Task: estimate the HSE06+D3(BJ) result for SiGe$_{2}$P$_{3}$ in P$\bar{1}$.
Answer: ω$_{max}$(Γ) of the simulation cell 507.8 cm^-1 and E$_{mix}$ (ref. SiP and GeP, both R$\bar{3}$m) 1.270 meV/atom

Q: What does PBEsol on HSE06 bands+SOC give for GaAl$_{2}$N$_{3}$ in Imm2?
A: The 300 K electron mobility averaged over x, y and z is 511.1 cm²/(V s), the electron mobility along the stress direction at room temperature is 589.4 cm²/(V s), the average electron mobility perpendicular to the stress at room temperature is 472.0 cm²/(V s), the p-type carrier mobility at room temperature (orientational average) is 43.47 cm²/(V s), the μ$_{h}$ along the stress axis at room temperature is 31.00 cm²/(V s) and the mean hole mobility transverse to the applied stress at room temperature is 49.71 cm²/(V s).

Q: What does N12 give for PbSn$_{2}$S$_{3}$ in P$\bar{3}$m1 (on the lattice of PbSn2Se3)?
A: The calculated lowest direct band-gap energy E$_{dir}$ is 0.295 eV.

Q: What does MACE-MPA-0 (machine-learned potential) give for Ta$_{3}$Ru$_{4}$Cu in Pmmm (+3% uniaxial strain along [001])?
A: The E$_{strain}$ is 9.820 meV/atom and the uniaxial stress (+ tensile, − compressive) is 6.792 GPa.

Q: What does GLLB-SC give for CsK2RhCl6 in R-3 (at 6 GPa)?
A: The calculated lowest direct band-gap energy E$_{dir}$ is 3.520 eV.

Task: estimate the SevenNet-0 (machine-learned potential) result for Th2N2ClF in R3m (remark: doubtful: the cell and its end members may not have kept one structure).
Answer: E$_{mix}$ (ref. ThNF and ThNCl, both R$\bar{3}$m) 11.76 meV/atom

Task: estimate the r2SCAN meta-GGA result for YNi$_{2}$Cu$_{4}$ in I4/mmm (on the lattice of YNi2Zn4).
Answer: nearest-neighbor distance averaged over all atoms 2.513 Å and average distance from the Cu site to its 11 nearest neighbors 2.697 Å

Q: What does PET-MAD-S 1.6 (machine-learned potential) give for AlBN$_{2}$ in P$\bar{4}$m2 (-0.75% biaxial strain in the (110) plane)?
A: The lowest zone-center optical phonon frequency (negative if imaginary) is 445.2 cm^-1, the direction-averaged lattice contribution to the thermal conductivity at room temperature is 115.0 W/m-K, the lattice thermal conductivity perpendicular to the c axis at room temperature is 126.4 W/m-K, the lattice thermal conductivity in the c direction at room temperature is 92.18 W/m-K and the isotopically pure lattice thermal conductivity κ$_{pure}$ at room temperature, averaged over x, y and z is 117.9 W/m-K.

Task: estimate the MACE-MPA-0 (machine-learned potential) result for TiCoRuCu in F$\bar{4}$3m.
Answer: volume 13.0 Å^3/atom

Q: What does DFT (PBEsol) give for CdZnSSe in R3m (-1.5% uniaxial strain along [0001])?
A: The volume is 23.3 Å^3/atom.

Task: estimate the r²SCAN+D3(BJ)+SOC result for Ca$_{2}$LaTaO$_{6}$ in C2/m (+1.12% shear strain between [100] and [010]).
Answer: calculated lowest direct band-gap energy E$_{dir}$ 4.162 eV

Q: What does r²SCAN+rVV10 give for RuSeF in P3m1?
A: The ΔH$_{f}$ is -0.86 eV atom⁻¹.